DFT results

AbA-BcB-AbA-CaC-AcA-stacked 5-layer MoS2, stacking order: bottom → top, anions: uppercase | rev-vdW-DF2 with spin-orbit coupling (remark: not checked against measurements) | conduction band minimum relative to the vacuum above (at 0.53 of the way from Γ to K): -4.561 eV | share of the conduction band minimum on layer 1 from the bottom: 3 % | share of the conduction band minimum on layer 2 from the bottom: 8 % | share of the conduction band minimum on layer 3 from the bottom: 24 % | share of the conduction band minimum on layer 4 from the bottom: 46 % | share of the conduction band minimum on layer 5 from the bottom: 19 %
AbA-BcB-AbA-CaC-AcA-stacked 5-layer WSe2, stacking order: bottom → top, anions: uppercase | rev-vdW-DF2 with spin-orbit coupling (remark: not checked against measurements) | conduction band minimum relative to the vacuum above (at 0.56 of the way from Γ to K): -4.075 eV | share of the conduction band minimum on layer 1 from the bottom: 5 % | share of the conduction band minimum on layer 2 from the bottom: 12 % | share of the conduction band minimum on layer 3 from the bottom: 30 % | share of the conduction band minimum on layer 4 from the bottom: 42 % | share of the conduction band minimum on layer 5 from the bottom: 10 %
5-layer stack of BN in Ab Bc Ca Bc Cb stacking, stacking order: bottom → top, anions: uppercase | r2SCAN+rVV10 (remark: not checked against measurements) | conduction band minimum relative to the vacuum above (at M): -1.212 eV | share of the conduction band minimum on layer 1 from the bottom: 6 % | share of the conduction band minimum on layer 2 from the bottom: 20 % | share of the conduction band minimum on layer 3 from the bottom: 50 % | share of the conduction band minimum on layer 4 from the bottom: 19 % | share of the conduction band minimum on layer 5 from the bottom: 5 %